Calculated properties

* Ga-Zn-O in the amorphous phase (Ga:Zn at. ratio 5:1), Ga atom (bonded to 4 O at 1.82 to 1.85 Å), quenched sample no. 2, free of defects: DFT (r2SCAN) (remark: such values missed their lab check; a learned potential made the glass) quadrupole coupling C_Q of ⁷¹Ga 11.9 MHz, field-gradient asymmetry η 0.62
* amorphous InGaZnO4 (cooled at 270 K/ps), Ga atom (bonded to 4 O; 3.45 Å from the defect) at interstitial H (charge -1; as a hydroxyl; nearest metals Zn at 2.4 Å, Zn at 2.4 Å, In at 2.5 Å, Ga at 2.6 Å and In at 2.6 Å): LAK on r2SCAN geometries (remark: such values missed their lab check; a learned potential made the glass; metals trap two of the electrons, and in HSE06 such forms are almost never as stable as charge +1) quadrupole coupling C_Q of ⁷¹Ga 12.9 MHz
* amorphous Ga2O3 (a-Ga2O3), Ga atom (bonded to 4 O; 3.94 Å from the defect) at an O vacancy holding one H (charge +1; as H on metal; the missing O was bonded to 3 Ga; nearest metals Ga at 1.8 Å, Ga at 2.0 Å, Ga at 2.9 Å, Ga at 3.0 Å and Ga at 3.4 Å): LAK on r2SCAN geometries (remark: such values missed their lab check; a learned potential made the glass) quadrupole coupling C_Q of ⁷¹Ga 24.7 MHz
* amorphous In-Ga-Zn-O (In:Ga:Zn = 2:2:1), Ga atom (bonded to 4 O; 2.65 Å from the defect) at interstitial H (charge -1; as H on metal; nearest metals In at 1.9 Å, In at 2.0 Å, Ga at 2.6 Å, Ga at 3.1 Å and In at 3.1 Å): LAK on r2SCAN geometries (remark: such values missed their lab check; a learned potential made the glass; usually not the lowest form at this charge) quadrupole coupling C_Q of ⁷¹Ga -16.6 MHz
* In-Ga-O in the amorphous phase (In:Ga at. ratio 3:1), Ga atom (bonded to 5 O; 2.67 Å from the defect) at interstitial H (charge +1; as a hydroxyl; nearest metals In at 2.4 Å, Ga at 2.7 Å, In at 2.7 Å, In at 2.8 Å and In at 2.9 Å): DFT (r2SCAN) (remark: such values missed their lab check; a learned potential made the glass; the sign means little, as η is near 1) quadrupole coupling C_Q of ⁷¹Ga -7.9 MHz, field-gradient asymmetry η 0.92
* Ga-Zn-O in the amorphous phase (Ga:Zn at. ratio 1:2), Ga atom (bonded to 4 O at 1.83 to 1.86 Å), quenched sample no. 1, free of defects: LAK on r2SCAN geometries (remark: such values missed their lab check; a learned potential made the glass) quadrupole coupling C_Q of ⁷¹Ga 6.2 MHz
* amorphous In-Ga-Zn-O (In:Ga:Zn = 3:1:1), Ga atom (bonded to 5 O; 3.92 Å from the defect) at an O vacancy (charge 0; the missing O was bonded to 2 In and 1 Zn; nearest metals In at 1.7 Å, Zn at 1.8 Å, In at 1.9 Å, In at 3.3 Å and Zn at 3.3 Å): LAK on r2SCAN geometries (remark: such values missed their lab check; a learned potential made the glass; it may ionize in a larger cell; includes a lasting rearrangement of the glass) quadrupole coupling C_Q of ⁷¹Ga 15.9 MHz
* In-Ga-O in the amorphous phase (In:Ga at. ratio 2:1), Ga atom (bonded to 4 O; 2.93 Å from the defect) at an O vacancy holding two H (charge +2; as one H on metal and a hydroxyl; the missing O was bonded to 3 In and 1 Ga; nearest metals In at 2.1 Å, Ga at 2.1 Å, In at 2.4 Å, In at 2.6 Å and In at 3.3 Å): LAK on r2SCAN geometries (remark: such values missed their lab check; a learned potential made the glass) quadrupole coupling C_Q of ⁷¹Ga 17.3 MHz
* amorphous In-Ga-Zn-O (In:Ga:Zn = 2:1:1), Ga atom (bonded to 4 O; 3.77 Å from the defect) at interstitial H (charge -1; as H on metal; nearest metals Ga at 1.5 Å, In at 2.3 Å, In at 2.9 Å, In at 3.1 Å and In at 3.3 Å): HSE06 on r2SCAN geometries (remark: such values missed their lab check; a learned potential made the glass; usually not the lowest form at this charge; includes a lasting rearrangement of the glass) quadrupole coupling C_Q of ⁷¹Ga 11.9 MHz
* amorphous In-Ga-Zn-O (In:Ga:Zn = 4:2:3), Ga atom (bonded to 5 O; 2.33 Å from the defect) at interstitial H (charge +1; as a hydroxyl; nearest metals Ga at 2.3 Å, Zn at 2.4 Å, Ga at 2.8 Å, In at 3.1 Å and Zn at 3.2 Å): HSE06 on r2SCAN geometries (remark: such values missed their lab check; a learned potential made the glass) quadrupole coupling C_Q of ⁷¹Ga -14.7 MHz
* amorphous In-Ga-Zn-O (In:Ga:Zn = 3:1:2), Ga atom (bonded to 5 O; 3.93 Å from the defect) at interstitial H (charge -1; as H on metal; nearest metals In at 1.7 Å, Ga at 2.9 Å, In at 3.0 Å, In at 3.4 Å and In at 3.4 Å): LAK on r2SCAN geometries (remark: such values missed their lab check; a learned potential made the glass; usually not the lowest form at this charge) quadrupole coupling C_Q of ⁷¹Ga -15.0 MHz
* amorphous In-Ga-Zn-O (In:Ga:Zn = 1:2:1), Ga atom (bonded to 4 O; 3.11 Å from the defect) at interstitial H (charge -1; as H on metal; nearest metals Zn at 1.7 Å, In at 2.0 Å, In at 2.6 Å, Zn at 3.0 Å and Ga at 3.1 Å): HSE06 on r2SCAN geometries (remark: such values missed their lab check; a learned potential made the glass; usually not the lowest form at this charge) quadrupole coupling C_Q of ⁷¹Ga 12.2 MHz
* In-Ga-O in the amorphous phase (In:Ga at. ratio 1:2), Ga atom (bonded to 4 O; 3.32 Å from the defect) at interstitial H (charge +1; as a hydroxyl; nearest metals Ga at 2.4 Å, Ga at 2.4 Å, Ga at 2.7 Å, Ga at 2.8 Å and Ga at 3.0 Å): LAK on r2SCAN geometries (remark: such values missed their lab check; a learned potential made the glass; includes a lasting rearrangement of the glass) quadrupole coupling C_Q of ⁷¹Ga -17.3 MHz
* amorphous In-Ga-Zn oxide (In:Ga:Zn = 1:3:2), Ga atom (bonded to 5 O; 3.84 Å from the defect) at an O vacancy holding one H (charge +1; as H on metal; the missing O was bonded to 1 Ga and 3 Zn; nearest metals Ga at 1.7 Å, Zn at 2.1 Å, Zn at 2.1 Å, Zn at 2.3 Å and Ga at 3.0 Å): HSE06 on r2SCAN geometries (remark: such values missed their lab check; a learned potential made the glass) quadrupole coupling C_Q of ⁷¹Ga -19.8 MHz
* amorphous In-Ga-Zn-O (In:Ga:Zn = 1:1:2), Ga atom (bonded to 4 O at 1.83 to 1.88 Å), quenched sample no. 6, free of defects: HSE06 on r2SCAN geometries (remark: such values missed their lab check; a learned potential made the glass) quadrupole coupling C_Q of ⁷¹Ga -11.3 MHz
* In-Ga-O in the amorphous phase (In:Ga at. ratio 1:1), Ga atom (bonded to 5 O at 1.87 to 1.99 Å), quenched sample no. 3, free of defects: DFT (r2SCAN) (remark: such values missed their lab check; a learned potential made the glass) quadrupole coupling C_Q of ⁷¹Ga 11.1 MHz, field-gradient asymmetry η 0.46
* In-Ga-O in the amorphous phase (In:Ga at. ratio 1:5), Ga atom (with a share of the trapped electrons; neighbours O at 1.98, 2.04, 2.04 and 2.05 Å; nearest metal Ga at 2.56 Å; 1.64 Å from the defect) at an O vacancy (charge 0; the missing O was bonded to 3 Ga; nearest metals Ga at 1.5 Å, Ga at 1.6 Å, Ga at 2.3 Å, In at 3.1 Å and Ga at 3.4 Å): LAK on r2SCAN geometries (remark: such values missed their lab check; a learned potential made the glass) quadrupole coupling C_Q of ⁷¹Ga -9.6 MHz, field-gradient asymmetry η 0.54
* Ga-Zn-O in the amorphous phase (Ga:Zn at. ratio 1:1), Ga atom (bonded to 4 O; 3.88 Å from the defect) at an O vacancy (charge +2; the missing O was bonded to 2 Ga and 1 Zn; nearest metals Zn at 2.7 Å, Ga at 2.7 Å, Ga at 3.1 Å, Zn at 3.7 Å and Ga at 3.8 Å): LAK on r2SCAN geometries (remark: such values missed their lab check; a learned potential made the glass; the sign means little, as η is near 1) quadrupole coupling C_Q of ⁷¹Ga -21.6 MHz
* amorphous In-Ga-Zn oxide (In:Ga:Zn = 1:3:6), Ga atom (bonded to 4 O; 3.57 Å from the defect) at an O vacancy holding one H (charge -1; as H on metal; the missing O was bonded to 2 Ga and 1 Zn; nearest metals Ga at 1.8 Å, Zn at 2.0 Å, Ga at 2.4 Å, Zn at 2.5 Å and Zn at 3.1 Å): HSE06 on r2SCAN geometries (remark: such values missed their lab check; a learned potential made the glass; it may ionize in a larger cell; metals trap two of the electrons, and in HSE06 such forms are almost never as stable as charge +1) quadrupole coupling C_Q of ⁷¹Ga 11.2 MHz
* amorphous In-Ga-Zn-O (In:Ga:Zn = 1:4:1), Ga atom (bonded to 5 O at 1.86 to 1.98 Å), quenched sample no. 1, free of defects: r2SCAN with semicore states (remark: such values missed their lab check; a learned potential made the glass) quadrupole coupling C_Q of ⁷¹Ga -21.1 MHz
* amorphous In-Ga-Zn oxide (In:Ga:Zn = 2:3:1), Ga atom (bonded to 4 O at 1.83 to 1.86 Å) (the higher in coupling of 2 such), defect-free, quenched sample 1: LAK on r2SCAN geometries (remark: such values missed their lab check; a learned potential made the glass) quadrupole coupling C_Q of ⁷¹Ga 10.5 MHz
* amorphous In-Ga-Zn oxide (In:Ga:Zn = 5:1:6), Ga atom (bonded to 4 O; 3.98 Å from the defect) at interstitial H (charge -1; as a hydroxyl; nearest metals Zn at 2.4 Å, In at 2.6 Å, In at 2.8 Å, In at 2.9 Å and In at 3.1 Å): HSE06 on r2SCAN geometries (remark: such values missed their lab check; a learned potential made the glass; metals trap two of the electrons, and in HSE06 such forms are almost never as stable as charge +1; includes a lasting rearrangement of the glass) quadrupole coupling C_Q of ⁷¹Ga -14.5 MHz